{"compound": "ScCuSb2S5", "space_group": "Cmc2_1", "system": "valence-band holes", "method": "r2SCAN with spin–orbit coupling", "remark": "The undoped crystal's own electrons and holes change the coefficient by 10 μV/K or more up to 10¹⁸ per cm³ at 900 K, and the second set's often at heavier doping and lower temperature too. Those values hang on the gap, and on giving electrons and holes the same relaxation time. r2SCAN usually makes a gap too narrow. HSE06 gives these bands a gap of 1.53 eV", "Seebeck coefficient at 900 K (doping 1e+18 per cm³) [μV/K]": 402, "Seebeck coefficient at 900 K (doping 1e+19 per cm³) [μV/K]": 499, "Seebeck coefficient at 900 K (doping 1e+20 per cm³) [μV/K]": 308, "Seebeck coefficient at 900 K (doping 1e+21 per cm³) [μV/K]": 139}